Sr3Cu2Mo4O16 (P-1) / r2SCAN+U / shear modulus 28 GPa / elastic modulus (E) 74 GPa
NbPd (Pnma, No. 62) / r²SCAN / magnetization M 0.58 Bohr magnetons per atom
ZnSiN2 (Pmc2_1, No. 26) / HSE06 / calculated band gap 4.19 eV
WClF3 (Immm), neutral W vacancy, W-rich / r²SCAN / formation energy -1.22 eV
Ba7Ta16TcO48 (Cm, No. 8) / HSE06 / calculated band gap 4.12 eV
Ga2BAs3O12 (P63/m) / r²SCAN / density ρ 4.33 g/cm3 / atomization energy per atom 4.73 eV/atom
Ba2ZnNiO5 (Amm2, No. 38) / r²SCAN / shear modulus 46 GPa / elastic modulus (E) 116 GPa
K12Cd6Te11 (Cm, No. 8) / a fit to the RPA's screening (on r2SCAN's bands) / inverse range of the dielectric screening 1.09 Å⁻¹
Sc6V7C12 (R-3, No. 148) / r²SCAN / volume per atom 10.6 A^3/atom
FeBeSi (I4mm, No. 107) / r²SCAN / density ρ 5.40 g/cm3 / E_compound − E_competing phases 17 meV per atom / atomization energy per atom 4.63 eV/atom; vs experimental value: FeBeSi (Γ): density = 5.13 g/cm³
Ir2Pt (P-3m1, No. 164) / r²SCAN / calculated band gap 0.00 eV
IrPd8Au3Sn12 (P2/m, No. 10), (010) face / r²SCAN / γ_surf 0.97 J/m^2
BaY3Si4 (Pmmn, No. 59) / r²SCAN / volume per atom 25.9 A^3/atom
Ag2(AsF6)F (Fd-3m, No. 227) / HSE06 / calculated minimum vertical gap between the valence and conduction bands 3.00 eV
VSbO5 (Pnma, No. 62), (010) face / r2SCAN+U+rVV10 (remark: with the H2O split) / E_ads (H2O, metal/metalloid ion site) -1.29 eV / cation-site adsorption energy of H2O relative to that of NH3 0.49 eV
CuGaSe2 (P2/m, No. 10), (001) face / r2SCAN+rVV10 / γ_surf 0.15 J/m^2
MgZnO2 (P4/nmm) / a fit to the RPA's screening (on r2SCAN's bands) / inverse range of the dielectric screening 1.47 Å⁻¹
Lu3Ti13C8 (R-3m, No. 166) / r²SCAN / magnetization M 0.00 Bohr magnetons per atom
CuAlI4 (I-4, No. 82) / r2SCAN+rVV10 / shear modulus 10 GPa / elastic modulus (E) 24 GPa
AgHgVO4 (C2/c) / HSEsol / calculated minimum vertical gap between the valence and conduction bands 3.00 eV / calculated band gap including spin-orbit coupling 2.97 eV / density ρ 6.96 g/cm3 / E_compound − E_competing phases -13 meV per atom
NiMoPS2 (P3m1, No. 156) / r²SCAN (remark: the magnetic order is undecided) / magnetization M 0.08 Bohr magnetons per atom
Ni11IrTe8 (Pm), no spin / r²SCAN / density ρ 8.77 g/cm3 / atomization energy per atom 3.95 eV/atom / Fermi-level density of states 0.731 per eV per atom
CsScF4 (Ama2, No. 40) / r²SCAN / E_form -3.89 eV/atom
Na2MgSiTe4 (I-4, No. 82) / HSE06 / calculated band gap 2.27 eV
Be2P2O7 (Pnma, No. 62) / DD-RSH-CAM / calculated band gap 11.37 eV
NaGaSnP2 (R3m, No. 160), (01-12) face / r2SCAN+rVV10 (remark: may be polar) / γ_surf 0.69 J/m^2
CuZn7Al7GeP8S8 (Cm, No. 8) / HSE06 / E_form -0.79 eV/atom
Rb3GdSc2O6 (I-42d, No. 122) / r²SCAN / density ρ 4.13 g/cm3 / E_compound − E_competing phases 71 meV per atom / atomization energy per atom 5.45 eV/atom
wolframite-type GaTaO4 / r²SCAN / E_form -2.69 eV/atom
YPtAl (Pnma, No. 62), (100) face / r²SCAN / γ_surf 1.49 J/m^2
RbNaSr2Ir6Si6 (P4mm, No. 99) / r2SCAN+rVV10 / volume per atom 19.6 A^3/atom
LuCu3O6 (C2/m, No. 12) / r2SCAN+U+rVV10 / E_form -1.28 eV/atom